First-principles data

compound	case	functional	mean length of the stretching bonds [Å]
α-cristobalite SiO2(101) with 4.9 single silanols per nm²	band of the O-H stretch of hydrogen-bonded OH bonded to Ta (one mode per cell) at the reacting site before the step Ta-O-H* + HfCl4 → Ta-O-HfCl3* + HCl (earlier: TaCl5 binds at O-H and loses Cl as HCl, then H2O replaces the grafted group's Cl with OH, releasing HCl (four times)), 1.6 nm² cell	GGA-PBEsol	0.997